DFT results

Within PBEsol, a mercury substitutional on indium in Al2 Ga3 In1 N6 [P-4m2] (1-in-4 replacement) (remark: doubtful: it includes the strain energy of another functional's geometry) is found to have a substitution energy of 2.94 eV. Within MACE-MPA-0+D3(BJ) (machine-learned potential), Ag3 C2 Na1 O6 [P-3m1] (remark: doubtful: the cell and its end members may not have kept one structure) is found to have an energy of mixing from Na2CO3 and Ag2CO3 in the P63/mmc structure of -11.14 meV/atom. Within PBEsol, an antimony substitutional on tin in stannite copper cadmium tin selenide (1-in-4 replacement) is found to have a substitution energy of 1.09 eV. Within PET-OMat-S (machine-learned potential), Si8 Ta1 Ti1 Zr2 [C222] is found to have a volume of 15.6 Å³ per atom. Within MACE-MPA-0+D3(BJ) (machine-learned potential), a neutral In vacancy in CdZnIn4O8 [F-43m] (28-atom cell, from the pure elements) is found to have a defect formation energy of 8.19 eV. Within PBE, the (10-10) surface of FeSb [P63/mmc] (6.8 Å film) is found to have a net moment of 1.01 μB per atom. Within LDA, Ge1 Se1 Sn2 Te2 (11-20) [P3m1] (4.3 Å thick film) is found to have an electron affinity of 4.11 eV. A sheet of InGaSeTe [R3m] (3 layers) was studied in r2SCAN+D3(BJ) (remark: doubtful), where its electron affinity equals 4.84 eV. Pd1 Si2 Ti1 (010) [Pmc2_1] (14.3 Å thick film) was studied in PBEsol, where its work function equals 4.72 eV. A bismuth substitutional on germanium (site 4 of 5) in Ge1 Si1 [Cm] (Bi doping level: 6.67%) was studied in r2SCAN+rVV10 (remark: doubtful: the k-points may have missed a band edge, or a crossing of bands), where its calculated widest gap near the Fermi level equals 0.666 eV. As measured, Si0.5Ge0.5 (alloy, amorphous) has an optical gap of 1.43 eV (film, hydrogenated a-Si,Ge:H, about 50 at.% Ge, magnetron sputtered, Tauc plot). Within PBEsol, N substituting for O (next to 1 Al and 2 Ga) in GaAlO3 [P21] (8.33% N) is found to have a lattice constant a of 5.678 Å, a lattice constant b of 5.059 Å, a lattice constant c of 5.664 Å, a mean distance from the doped site to its 3 nearest neighbours of 1.885 Å and a change in volume per atom of 1.746 %. Ge2 O8 Si1 Sn1 [P2] was studied in SevenNet-0 (machine-learned potential), where its bulk modulus equals 209 GPa. hexagonal germanium(IV) oxide (0001) (9.6 Å thick film) was studied in rigid-ion Morse (force field), where its surface energy equals 1.22 J/m². Within PBE, Ge4 Se3 Sn2 Te3 (010) [Cm] (18.8 Å thick film) is found to have an ionization potential of 4.39 eV. potassium sulfhydrate [P2_1/m] was studied in PBEsol, where its energy of formation equals -0.80 eV per atom. In the lab, KHS (R-3m) shows a formation enthalpy of -265.1 kJ/mol (298 K). Hf1 Nb2 O8 Zr1 [I-42m] was studied in PBEsol, where its calculated band gap equals 0.00 eV.